DFT (r2SCAN) gives a neutral F vacancy (4-fold site) in BaSr2ZnF8 (space group P2/m) (36-atom cell) a total spin moment m_s of the cell of 1 μ_B and a largest atomic spin magnetic moment of 0.248 μ_B.

SCAN gives Sc4Se3Te3 (space group C2) (remark: doubtful: it includes the strain energy of another functional's geometry) an enthalpy of mixing ΔH_mix from the R-3c end members Sc2Te3 and Sc2Se3 of 37.37 meV atom⁻¹.

DFT (r2SCAN) gives IrRh8 (001) (space group I4/mmm) (7.6 Å film) a N(E) within ~0.2 eV of E_F of 1.850 states/eV per atom.

hybrid DFT (HSE06) predicts that Al2Ga6N7P (space group P3m1) has a formation enthalpy of -0.63 eV atom⁻¹.

vdW-DF2 gives Ir6Mo5Ta (space group Pmm2) a N(E) within ~0.4 eV of E_F of 0.669 states/eV per atom.

BEEF-vdW gives NiPdRh4Ti2 (space group Cmmm) (remark: doubtful: it includes the strain energy of another functional's geometry) an enthalpy of mixing ΔH_mix from the P4/mmm end members TiRh2Ni and TiRh2Pd of 2.940 meV atom⁻¹.

PET-MAD-S 1.6 (machine-learned potential) gives Ge3Si3Ta2W (001) (space group C2) (19.8 Å film) a surface energy γ of 1.81 J/m².

LDA+U predicts that the Bi(Ti) defect in LiNbO3-type O3TiZn (1 in 8) has a total spin moment m_s of the cell of 0.926 μ_B and a largest atomic spin magnetic moment of 0.151 μ_B.

DFT-PBEsol gives the Si(Ga) defect in GaLa (space group C2/c) (1 in 14) a N(E) within ~0.4 eV of E_F of 1.030 states/eV per atom.

DFT-PBEsol predicts that Ag3Ca2Mg (10-10) (space group P-3m1) (8.7 Å film) (remark: doubtful) has a N(E) within ~0.2 eV of E_F of 0.569 states/eV per atom.

DFT-PBEsol predicts that the Dy(Lu) defect in scheelite-type LuO4V (1 in 4) has a ΔE_sub of 0.23 eV.

DFT-PBEsol predicts that La3Ni4Si2 (space group C2/m) (remark: without LO-TO splitting) has a highest phonon wavenumber at q = 0 (without LO–TO splitting) of 373 1/cm.

PET-OMat-S+D3(BJ) (machine-learned potential) gives the Li(i)^0 defect in Br2ClSc2 (space group C2/m) (30-atom cell, from the pure elements) a defect formation energy of -0.84 eV.

DFT (r2SCAN) gives BaRh2Zn (space group R3m) a N(E) within ~0.2 eV of E_F of 0.946 states/eV per atom and a mean magnitude of the group velocity on the Fermi surface of 2.039 10⁵ m/s.

DFT (r2SCAN) predicts that the P(Si) defect (next to 4 C) in C5GeSi5Sn (space group P2) (1 in 10) has a unit cell dimension a of 4.690 Å, a b-axis length of 4.681 Å, a c of 7.254 Å, an average distance from the dopant site to its 4 nearest neighbors of 1.843 Å and a volume change per atom of -0.849 %.

BEEF-vdW predicts that the Fe(Mo) defect (next to 6 Mo, 4 Nb and 4 Ti) in Mo3NbTi2 (space group C2) (1 in 12) has a N(E) within ~0.4 eV of E_F of 0.956 states/eV per atom.

LAK predicts that Ge2NbSb2V (space group P4mm) has a N(E) within ~0.4 eV of E_F of 0.245 states/eV per atom.

BEEF-vdW gives the Zn(Cu) defect in L12 AuCu3 (space group Pm-3m) (1 in 24) a N(E) within ~0.4 eV of E_F of 0.301 states/eV per atom.

r²SCAN+D3(BJ) gives the H(O) defect in AgCNO (space group P21/m) (1 in 8) a unit cell dimension a of 3.254 Å, a b-axis length of 6.222 Å, a c of 5.602 Å, an average distance from the dopant site to its nearest neighbor of 1.066 Å and a volume change per atom of -0.111 %.

DFT (r2SCAN) predicts that wurtz-stannite Ag2S4SiZn has a theoretical direct band gap of 1.851 eV. When Ag2S4SiZn (monoclinic, Pc) is measured, the band gap is 3.28 eV (direct).

r²SCAN+SOC predicts that the (100) surface of Zr2PtSi2Ge (space group Pmn21) (4.0 Å film) has a N(E) within ~0.2 eV of E_F of 0.579 states/eV per atom.

MACE-MPA-0 (machine-learned potential) gives Ti2PdSi2 (space group P4/mbm) (remark: without LO-TO splitting) a highest phonon wavenumber at q = 0 (without LO–TO splitting) of 369 1/cm.

hybrid DFT (HSE06) predicts that BeTe3Zn2 (11-20) (space group P3m1) (6.3 Å film) has a theoretical band gap of 2.25 eV.

PBE0 predicts that Ag2Ga2STe3 (space group C2) has a theoretical band gap of 1.97 eV.

DFT-PBEsol predicts that AlNi3Ta2 (10-10) (space group P63/mmc) (12.6 Å film) has an electron work function of 4.41 eV.

GW (G0W0 from r²SCAN) predicts that Ca substituting for Mg (site 2 of 2) in MgS (space group Pmmn) (1 in 24) has a theoretical maximum gap around the Fermi energy of 5.035 eV and a theoretical HOMO-LUMO gap of 5.035 eV.

N12 gives Ir2LaSi2 (space group Fmmm) a N(E) within ~0.4 eV of E_F of 0.410 states/eV per atom.

HISS+SOC gives the (11-20) surface of PtCu2Al2 (space group P3m1) (4.1 Å film) a theoretical band gap of 0.00 eV.

PET-OMat-S (machine-learned potential) predicts that Mg substituting for Na (12-fold site) in Na2Ge3P3 (space group P-1) (1 in 8) has a ΔE_sub of 0.69 eV.

DFT (r2SCAN) gives the (10-10) surface of Y3Rh2Au3 (space group P-62m) (18.5 Å film) an average nearest-neighbor distance ⟨d_NN⟩ of 2.810 Å, a slab thickness d between the centres of the outermost atoms of 16.98 Å and a closest atom–atom distance of 2.736 Å.

DFT (r2SCAN) predicts that the Va(Al)^0 defect in Al2Fe5 (space group R-3m) (28-atom cell, Fe-rich) has a defect formation energy of 1.63 eV.

DFT (r2SCAN) gives AlMo2PtTiW3 (space group P1) a mean atomic volume of 15.5 A^3/atom.